Crystal, Space group, System, Theory, Remark, Result, observed
Li5Cd4, "P-3m1, trigonal", in the unit cell of Li5In4, SCAN+rVV10, -, D(E) averaged from about 0.2 eV below to about 0.2 eV above EF 0.361 states/eV per atom, -
wurtzite SiC, -, uniaxially strained by -4.5% along [0001], GFN1-xTB (tight binding), -, calculated direct band gap 4.548 eV, "unstrained SiC (cubic, F-43m): smallest direct gap = 6.0 eV (300 K)"
Pt6Ge2S, "P-62m, hexagonal", -, DFT-r2SCAN, -, volume per atom 15.7 Å³/atom, -
RbKS, "P42/mmc, tetragonal", -, WC, doubtful: it includes the strain energy of another functional's geometry, E_form -1.06 eV per atom, -